First-principles data

hydroxylated α-phase Al2O3(0001) at 15.3 bridging OH per nm², reaction O-Zr(NMe2)3* + H2O → O-Zr(NMe2)2(OH)* + HNMe2 (co-reactant's ligand exchange; following O-H* + Zr(NMe2)4 → O-Zr(NMe2)3* + HNMe2; the grafted Zr is bonded to one O and two OH of the surface), periodic cell with a 1.37 nm² cross section / r2SCAN+rVV10 / zero-point correction to the activation barrier (from an intermediate) -0.06 eV / ZPE correction to the TS energy (relative to separated reactants) -0.01 eV / ZPE correction to E_ads (before reaction) 0.09 eV / ZPE correction to the reaction energy from separated reactants to separated products 0.07 eV
clean (111) surface of silver, surface Ag atom (bonded to 9 Ag, and to Mo of the adsorbate; 0.1 Å below the adsorbate-free surface's top heavy atom) beside the adsorbed product of the step MoO2Cl2 → MoO2Cl* + Cl*, areal coverage of 0.87 per square nanometer / r2SCAN+rVV10 (remark: the product may have lower forms) / minimum Ag–Ag bond length 2.83 angstrom / longest Ag–Ag bond 2.94 angstrom / r(Ag_surf–Mo_ads) 2.74 angstrom
6-cation-layer CeO2(111) slab (fluorite, Fm-3m) in vacuum, 1×2 cell, bare, 2 Gd_Ce + 1 V_O per 102 Å² cell, dopants in the second cation layer / r2SCAN+rVV10 (remark: not checked against measurements) / solution energy (taking up bixbyite Gd2O3 and giving off fluorite CeO2) 0.140 eV per Gd / ΔE_vac(doped) − ΔE_vac(undoped) with ΔE_vac taken as dopant-side face minus far face -0.43 eV
cubic CoSi2 (space group Fm-3m, #225), randomly placed Cu atoms on Co sites, concentration 17% on the cobalt sublattice, 5.8 per 100 sites overall / LDA on PBEsol geometries / density of states at the Fermi level 0.24 states/(eV atom)
amorphous indium gallium zinc oxide with an atomic ratio of In:Ga:Zn = 5:1:6, Ga atom (bonded to 4 O; 2.24 Å from the defect) at interstitial H (charge -1; as H on metal; nearest metals In at 1.8 Å, Ga at 2.2 Å, Zn at 2.6 Å, Zn at 2.7 Å and Ga at 2.9 Å) / r2SCAN (remark: not checked against measurements; a learned potential made the glass; usually not the lowest form at this charge; without the cell's charged background, about 0.2 eV higher per unit of positive charge; with the core hole its sign may differ) / initial-state Ga 1s core-level binding energy shift relative to the Ga average in the defect-free film 0.38 eV / initial-state Ga 1s core-level shift (CLS) from the same atom's binding energy in the pristine structure -0.01 eV
hexagonal La2O3, Y–H defect pair (Y_La–H_i), charge +1, C1 symmetry, local vibrational mode: the 3rd highest of 3, a bend or wag of H across its bond to O / HSE06 at r2SCAN's lattice / harmonic wavenumber 701 cm^-1
α-cristobalite SiO2(101) with 4.9 single silanols per nm², O atom (in BrHOSb; bonded to H and Sb; accepting an H bond from O, donating an H bond to O) of the adsorbed product of the step O-SbBr2* + H2O → O-SbBr(OH)* + HBr (earlier: SbBr3 binds at O-H and loses Br as HBr), coverage 0.61 per nm² / PBEsol ΔSCF on r2SCAN+rVV10 geometries (remark: not checked against measurements; the product may have lower forms; less sure, as electrons probably drifted into a level that the hole pulls down) / oxygen 1s core-electron binding energy shift (ΔCEBE) from O bonded to 2 H in gaseous H2O -2.05 eV
interstitial Cr in amorphous Si3N4, q = 0, mean over supercells / r2SCAN (remark: a learned potential made the glass; the guest binds to a flaw of the glass in some cells) / Bader charge on the chromium (Cr) atom before migration 1.31 e / total spin moment at the initial state (IS) of the hop 4 μ_B / Cr nearest-neighbor distance before migration 1.99 angstrom / strain energy of the amorphous host at the initial state of the hop 4.49 eV
V_O near the a-ZrO2/a-Al2O3 interface, distance to interface 1 = 0.1 Å, in a-Al2O3, nearest neighbors 2 × Al, 1 × Zr / HSE06 (remark: one site in one model; this method missed its lab check) / isotropic part of the 91Zr hyperfine tensor at the atom with the largest spin, charge state -1 -50.5 MHz
loss of H⁺ from [TeO(C6H4O2)(OH)3]⁻ to give [TeO2(C6H4O2)(OH)2]²⁻ in aqueous solution, ligand, in any protonation state: catecholate / PBE0-D3(BJ)/SMD//B3LYP-D4 with no outer waters and a literature proton hydration energy (remark: the same calculation in ωB97M-V/SMD missed its lab check; the method's mean absolute error on like measurements is 4.1 log units) / pK_a at 25 °C 14.3
clean (110) surface of tungsten, band of the Ru-C stretch of C bonded to O, Ru and two W (mixed with the symmetric W-C stretch of C bonded to O, Ru and two W; the higher in wavenumber of 2 such; one mode per cell) at the reacting site after the step Ru(dmbd)(CO)3 → Ru(dmbd)(CO)2* + CO* (dmbd = 2,3-dimethylbutadiene), lateral cell size 1.1 nm² / PBEsol (remark: such values missed their lab check in r2SCAN+rVV10; the product may have lower forms) / harmonic wavenumber 568 cm^-1
h-BN (space group P6_3/mmc, #194), B-site Mg (Mg_B), charge state +1, total spin S = 1, near-C₃ᵥ symmetry, experimental lattice constants / HSE06 / net spin magnetization summed over all B sites 0.05 electrons / net spin magnetization summed over all Mg sites 0.00 electrons / net spin magnetization summed over all N sites 1.95 electrons